{"formula": "amorphous 1:3:2 indium-gallium-zinc oxide", "case": "O atom (bonded to 2 Ga and 1 Zn at 1.85 to 1.88 Å), undefected host, quenched structure no. 2", "xc": "r²SCAN", "remark": "such values missed their lab check; a learned potential made the glass", "quadrupole coupling C_Q of ¹⁷O [MHz]": 5.27, "field-gradient asymmetry η": 0.70}
{"formula": "low quartz (SiO2)", "case": "As dopant on an O site (As(O)), charge -1, atom: As with 2 Si at 2.18 to 2.19 Å, part of the defect", "xc": "r²SCAN", "Bader charge of As (ground state) [e]": -1.45}
{"formula": "Mo monomer on a monolayer of W strained pseudomorphically to Ru(0001)", "xc": "r2SCAN+rVV10", "remark": "not checked against measurements; the added element's arrangement is assumed", "hopping diffusion barrier in the easiest direction [eV]": 0.256}
{"formula": "one Mo adatom on Mo(110) with substitutional Bi at x = 0.25 in the first atomic layer", "xc": "r2SCAN+rVV10", "remark": "the added element's arrangement is assumed", "distance to the nearest Mo atom (at the easiest hop's saddle) [Å]": 2.25, "height above the clean surface's outermost atom (at the easiest hop's saddle) [Å]": 0.68, "Bader charge (at the easiest hop's saddle) [e]": 0.04, "magnitude of its Hirshfeld spin moment (at the easiest hop's saddle) [μB]": 0.87}
{"formula": "Hacac adsorbed on Al-terminated RuAl(100)", "case": "Hacac: acetylacetone (enol)", "xc": "rev-vdW-DF2", "remark": "this method missed its lab check; some starts fell apart, so it may be short-lived", "adsorption energy (negative if bound) [eV]": -2.61, "formation energy (against CH4(g), H2O(g) and H2(g)) [eV]": 2.68}
{"formula": "isolated system of one neutral helium atom and one neutral fluorine atom", "case": "lowest electronic state found, relative to the separated-atom limit", "xc": "scalar-relativistic MP2", "remark": "not checked against measurements", "interaction energy (1.2 Å apart) [eV]": 2.442, "interaction energy (1.3 Å apart) [eV]": 1.637, "interaction energy (1.4 Å apart) [eV]": 1.087, "interaction energy (1.5 Å apart) [eV]": 0.713, "interaction energy (1.6 Å apart) [eV]": 0.462, "interaction energy (1.8 Å apart) [eV]": 0.186}
{"formula": "the fourth intermediate in the aqueous cleavage of the Si-N bond of Si(NH2)2(OH)-NHSiH3 (a cluster model of silicon nitride) by water (helped by NH3)", "case": "3 further explicit waters, etchant at 1 mol/L, associative path; at this point: adduct", "xc": "ωB97M-V/SMD//B3LYP-D4", "Si-N Wiberg bond order (bond to the leaving group)": 0.37, "intrinsic atomic orbital charge on the central Si [e]": 1.75, "intrinsic atomic orbital charge on the leaving N [e]": -0.93}
{"formula": "AlH(CH3)* dissociation into AlH* and CH3* on the Al/Sc-terminated Al3Sc(111) surface", "xc": "r2SCAN+rVV10//rev-vdW-DF2", "remark": "the same calculation in rev-vdW-DF2 missed its lab check", "activation barrier from the adsorbed reactant [eV]": 1.24}